Calculated properties

Task: estimate the r2SCAN+rVV10 result for TaSnGaS5 (P-3, no. 147).
Answer: volume 21.6 Å³ per atom

Q: What does DFT (r2SCAN) give for Zn2Lu2O5 (R-3m, no. 166)?
A: The volume is 12.8 Å³ per atom.

Q: What does hybrid DFT (HSE06) give for V3P2O8 (Cmce, no. 64)?
A: The volume is 10.3 Å³ per atom.

Q: What does DFT (r2SCAN) give for YSr2O3 (Immm, no. 71)?
A: The volume is 17.8 Å³ per atom.

Q: What does DFT-PBEsol give for Ni11S24 (P2/m, no. 10)?
A: The volume is 14.7 Å³ per atom.

Q: What does DFT (r2SCAN) give for TaInF3 (P1, no. 1)?
A: The volume is 17.6 Å³ per atom.

Task: estimate the hybrid DFT (HSE06) result for ZrNpO4 (I4_1/amd, no. 141).
Answer: volume 12.0 Å³ per atom

Task: estimate the r2SCAN+rVV10 result for SbBSeS3 (Pbca).
Answer: volume 24.4 Å³ per atom